DFT results

clean (111) surface of copper, bis(ethylcyclopentadienyl)ruthenium adsorbed on a full inhibitor layer of pyrrole (bound by pyrrole → C4H4N* + ½ H2; 4.0 per nm²), less one molecule per cell,, 1.48 nm² surface unit cell, gas-phase pressure of 10 Pa by transition-state theory on optB88-vdW//r2SCAN+rVV10 (remark: not checked against measurements; with estimated vibrations) -> log10 of the fractional coverage of physisorbed or chemisorbed intact molecules in equilibrium with the gas at 250 °C, not counting reactions -3.2
amorphous In-Ga-Zn oxide (In:Ga:Zn = 10:1:1), In atom (bonded to 6 O; 2.65 Å from the defect) at interstitial H (charge +1; as a hydroxyl; nearest metals In at 2.5 Å, In at 2.7 Å, Zn at 2.7 Å, In at 2.9 Å and In at 3.1 Å) by LAK on r2SCAN geometries (remark: such values missed their lab check, which had only other elements; a learned potential made the glass) -> C_Q(¹¹⁵In) -136 MHz
O atom loss from gaseous OsO₂Cl to form OsOCl by ωB97M-V//ωB97X-D3(BJ) (remark: not checked against measurements; includes a large, rough spin-orbit shift) -> bond dissociation energy at 0 K 5.74 eV
c-indium oxide, Mg atom occupying an In lattice site, charge +1, spin 1, on the In site with 6 O at a mean 2.19 Å, about C1 symmetry, nucleus: In with 5 O at 2.09 to 2.20 Å, 3.7 Å from the atom with the most spin by DD-PBE0 on HSE06 geometries (remark: a lower, rearranged state exists) -> e²Qq/h of ¹¹⁵In -118 MHz, Voronoi spin population of the atom -0.004 electrons
atomic S adsorbed on amorphous SiO2 with 4.1 OH per nm², coverage 0.69 per nm² by HSE06-D3//r2SCAN+rVV10 (remark: the same calculation in r2SCAN+rVV10 missed its lab check; one small patch, and a learned potential made the glass; the surface is metastable, as it has a lower form; a bond of the surface opens) -> adsorption energy E_ads (negative = exothermic) -1.67 eV
gas-phase ion-pair formation e⁻ + c-C3F6 → C3F5⁺ (SMILES F[C]1C(F)(F)C1(F)F) (rearranged) + F⁻ + e⁻, parent molecule: hexafluorocyclopropane by B2GP-PLYP-D3(BJ)//ωB97X-D3(BJ) (remark: not checked against measurements) -> thermodynamic threshold (T = 0 K) 8.04 eV
SiCl₄ on unpassivated GaP(110), non-dissociative adsorption, θ = 0.80 nm⁻² by r2SCAN+rVV10 (remark: at best metastable, as a reacted form is lower in r2SCAN+rVV10) -> net Bader charge of the adsorbate -0.01 e, change in vacuum level on adsorption -0.39 eV
AlN(10-10) terminated by Al–NH₂ and N–H groups (one per surface Al and N, respectively), reaction N-AlMe(OiPr)* + N → N-AlMe(OCMe2)* + NH (hydrogen abstraction by a radical; following N-H* + AlMe2(OiPr) → N-AlMe(OiPr)* + CH4; the grafted Al is bonded to one N and one NH2 of the surface), simulation box cross-sectional area: 0.93 nm2 by transition-state theory on HSE06-D3(BJ)//r2SCAN+rVV10 (remark: not checked against measurements) -> log10(r/s⁻¹) per free site from the gas at 1 Torr and 100 °C 2.2, log10(r/s⁻¹) per free site from the gas at 1 Torr and 200 °C 2.9, log10(r/s⁻¹) per free site from the gas at 1 Torr and 300 °C 3.3, log10(r/s⁻¹) per free site from the gas at 1 Torr and 400 °C 3.7
gas-phase dissociative ionization e⁻ + ReO3Me → ReO3⁺ + CH3 + 2 e⁻ by B2GP-PLYP-D3(BJ)//ωB97X-D3(BJ) (remark: not checked against measurements) -> thermodynamic threshold (T = 0 K) 13.75 eV
hydroxylated rutile SnO2(110), with 4.7 terminal OH and 4.7 bridging OH per nm², after replacing 9.3 OH per nm² by F, reaction OH(surface) + HF(g) → F(surface) + H2O(g), periodic surface cell, 1.29 nm² in area by r2SCAN+rVV10 (remark: not checked against measurements; sensitive to the slab's thickness) -> mean differential reaction energy over the range from zero to this coverage 0.00 eV, incremental reaction energy, averaged from 7.0 per nm² up to this coverage 0.25 eV
germanium-doped R3m InGaZnO₄ with a dopant concentration of 1.4×10²¹ cm⁻³ (11.1% of the gallium sites), crystalline, Ga and Zn in distinct layers, ordered neutral dopants, lattice constants fixed at pristine r2SCAN values, SOC neglected by TASK on r2SCAN geometries (remark: not checked against measurements) -> E_F − E_C (rigid-band approximation, undoped host at the same electron concentration) 1.249 eV, density of states at the Fermi energy for a rigid-band model of the pristine host with equal electron density 2.1e+21 per eV per cm³
the reaction Rh(hfac)* → Rh* + hfac* on Rh(211), hfac: hexafluoroacetylacetonate by harmonic transition-state theory on r2SCAN+rVV10//rev-vdW-DF2 (remark: the same calculation in rev-vdW-DF2 missed its lab check on barriers; the barrier may be too low, as DFT didn't follow the whole path; the saddle is mainly another motion than the bond's breaking; the slab's lower magnetic state isn't used) -> log10 k_f(200 °C) in s⁻¹ 5.5, log10 k_f(300 °C) in s⁻¹ 6.9, log10 k_f(400 °C) in s⁻¹ 7.8, log10 of the reverse rate constant in s⁻¹ at 300 °C, per site at unit coverages 6.4
clean (110) surface of tungsten, tris(dimethylamino)silane adsorbed on a full inhibitor layer of butanethiol (bound by BuSH → C4H9* + S* + ½ H2; 2.7 per nm²), less one molecule per cell,, 1.48 nm² of surface per supercell by r2SCAN+rVV10 -> closest approach of the molecule's H to any surface W atom 2.60 Å, z-position of the precursor Si relative to the top heavy atom of the undisturbed layer 0.9 Å, net Bader charge on the adsorbed molecule -0.03 e
hydroxylated α-Al2O3(0001), with 15.3 bridging OH per nm², C atom (bonded to 3 H and Al; one of 2 alike) of intact adsorbed AlMe2(OiPr), coverage 0.73 per nm² by r2SCAN+rVV10 -> C-H bond length (min) 1.09 Å, longest C-H bond distance 1.10 Å, C-Al bond distance 1.97 Å, height along the surface normal, measured from the adsorbate-free slab's topmost heavy atom 2.8 Å
gas-phase reaction Bi(NHtBu)3 → Bi(NHtBu)2 + NHtBu by ωB97M-V//PBE0-D3(BJ) (remark: not checked against measurements) -> bond dissociation energy at 298 K (as an enthalpy) 220.0 kJ mol⁻¹, reaction free energy at 298 K and 1 bar 158 kJ mol⁻¹, reaction free energy at 500 K and 1 bar 113 kJ mol⁻¹, reaction free energy at 700 K and 1 bar 68 kJ mol⁻¹
Al (Fm-3m), cleavage through a sheet of Os on Al sites in the (111) plane, 3.63 Os per nm² or 1 per 4 primitive cells of the plane, neutral cell, cut between atomic planes 2.30 Å apart, with Os on the relaxed surface after cleaving by DFT-r2SCAN -> WF (of the face with Os) 4.3 eV